First-principles data

DFT-PBEsol run on BeZn₈Te₉ (R3m, no. 160), long dopant–dopant distance finished: pair interaction energy E_int (negative values indicate attraction) = -0.049 eV
vdW-DF3-opt2 run on CV₂ (P3̄m1, no. 164) (remark: doubtful: the average over energy may be far from the value at the Fermi level itself, and can even change the other way) finished: density of states within about 0.4 eV of the Fermi energy = 0.623 states/eV per atom
MS-PBEl run on ThOsSi₃ (I4mm, no. 107), (100) surface plane, t_film = 12.6 Å (remark: doubtful: it includes the strain energy of another functional's geometry) finished: surface energy per unit area = 1.60 J m⁻²
r²SCAN+D3(BJ)-ATM run on YZr₄O₉ (P1, no. 1) finished: density of states within about 0.4 eV of the Fermi energy = 0.298 states/eV per atom